DFT results

Q: What does optB86b-vdW on r2SCAN geometries give for a substitutional Ir dopant in cubic Au (Fm-3m, #225) (remark: not checked against measurements)?
A: The E_sol(Ir) vs. bulk Ir is 1.17 eV.

Q: What does r2SCAN ΔSCF give for a complex of a Ta dopant on a Hf site and a Si dopant on a Hf site in monoclinic HfO2 (P21/c, #14) (charge -1, atom: Si with 3 O at 1.75 to 1.81 Å, part of the defect) (remark: such values missed their lab check; the frozen core may make Si's shifts 10 to 20% too large)?
A: The ΔEB(Si 2p) relative to Si_Hf (q = 0) is -3.26 eV, the initial-state Si 2p binding-energy shift with respect to the Si_Hf defect with charge 0 is -2.77 eV and the final-state component of the Si 2p CLS (vs. Si_Hf with q = 0) is -0.49 eV.

Task: estimate the r2SCAN on HSE06 geometries result for a complex of an interstitial H atom and a vacancy on the Y sublattice in cubic Y2O3 (charge -1, spin 1/2, on the Y site with 6 O at a mean 2.28 Å, about C1 symmetry, nucleus: Y with 6 O at 2.19 to 2.31 Å, 2.29 Å from the atom with the most spin) (remark: this charge is never the stable one; the isotropic part lacks core polarization).
Answer: isotropic hyperfine constant a of yttrium-89 8.05 MHz and Y-89 axial HFCC b (A∥ = a_iso + 2b) 0.19 MHz

Task: estimate the harmonic transition-state theory on RPBE//rev-vdW-DF2 result for the reaction CoCl2* → CoCl* + Cl* on Co/Si-terminated CoSi(100) precovered with 15.4 H per nm² (1.17 nm² cell) (remark: the program warned about an electronic state; the barrier may be too high, as the path starts above the reactants' lowest state).
Answer: log10 of the reverse reaction rate per site in s⁻¹ at unit coverages and 300 °C 8.2

Task: estimate the PBEsol on HSE06 geometries result for a Pb dopant on a Ga site in monoclinic Ga2O3 (charge 0, spin 1/2, on the Ga site with 6 O at a mean 2.00 Å, about Cs symmetry, nucleus: Ga with 6 O at 1.92 to 2.10 Å, 5.49 Å from the atom with the most spin, mean of 2 alike) (remark: this charge is never the stable one; the isotropic part lacks core polarization).
Answer: ⁶⁹Ga isotropic hyperfine coupling 27.5 MHz and ⁶⁹Ga anisotropic hyperfine parameter b (A∥ = a + 2b) 0.17 MHz

Task: estimate the DD-PBE0 on r2SCAN geometries result for interstitially incorporated Au in amorphous HfSiO4 (Fermi level at mid-gap) (remark: not checked against measurements; a learned potential made the glass).
Answer: charge state with the lowest formation energy 1 e

Q: What does LAK on r2SCAN geometries give for an O atom (bonded to 1 In and 2 Ga at 1.83 to 2.09 Å) (the higher in coupling of 2 such) in amorphous In-Ga oxide (In:Ga = 1:2) (defect-free, quenched sample 5) (remark: such values missed their lab check; a learned potential made the glass)?
A: The ¹⁷O quadrupole coupling constant (C_Q) is 4.89 MHz.

Task: estimate the ωB97M-V/SMD//B3LYP-D4 result for the intermediate in the aqueous oxidation of the Ge-Ge bond of GeH(GeH3)(OH)-GeH3 (a cluster model of germanium) by H2O2 with HF (3 further explicit waters, etchant at 1 mol/L, its parts already together, multistep oxidation; at this point: adduct).
Answer: Ge-Ge Wiberg bond order (bond to the leaving group) 0.97, partial charge on the central Ge from IAO population analysis 0.52 e and intrinsic atomic orbital (IAO) charge of the departing germanium 0.29 e

Q: What does HSE give for a Rh dopant on a Ga site in cubic Ga7AlAs8 (F-43m, #216) (an ordered alloy, on the 4a site with 4 As neighbours at a mean 2.46 Å) (remark: spin-orbit coupling matters here, and is left out; less sure for a partly filled d or f shell)?
A: The (+1/0) charge transition level above the VBM is 0.54 eV, the donor ionization energy (+1/0) is 0.95 eV, the acceptor ionization energy (0/-1) is 0.81 eV and the (0/-1) charge transition level below the CBM is 0.67 eV.

Q: What does r²SCAN give for an O atom (bonded to 3 In; 3.36 Å from the defect) at an O vacancy (charge 0; the missing O was bonded to 3 In and 1 Zn; nearest metals In at 2.1 Å, In at 2.1 Å, Zn at 2.6 Å, In at 2.9 Å and Zn at 3.7 Å) in a-InGaZnO (In:Ga:Zn = 10:1:1) (remark: such values missed their lab check; a learned potential made the glass)?
A: The ¹⁷O quadrupole coupling constant (C_Q) is 3.11 MHz and the EFG asymmetry parameter η is 0.49.

Q: What does rev-vdW-DF2 give for TiCpCl3 adsorbed on Si-terminated C54-TiSi2(111) precovered with 17.6 Ti per nm² (1.36 nm² cell) (remark: the program warned about an electronic state; an adsorbed state may be short-lived; it may split as it lands)?
A: The net adsorbate charge (Bader partitioning of the electron density) is -1.80 e, the ΔΦ_ads is 0.05 eV and the highest harmonic vibrational frequency of the adsorbate is 3164 1/cm.

Q: What does harmonic transition-state theory on optB88-vdW//rev-vdW-DF2 give for MoO2F2(ads) → MoOF2(ads) + O(ads) on Mo(110) at a F precoverage of 10.7 nm⁻² (1.12 nm² cell) (remark: the same calculation in rev-vdW-DF2 missed its lab check on clean surfaces' barriers; the layer has a lower arrangement that the search missed; the layer rearranges into a higher form than its reference, and a lower one may exist; only an estimate, as no saddle converged; may be too fast, as any rise to the separated fragments isn't counted)?
A: The log10 of the reactive sticking coefficient at 300 °C, neglecting site blocking by the layer is 0.0.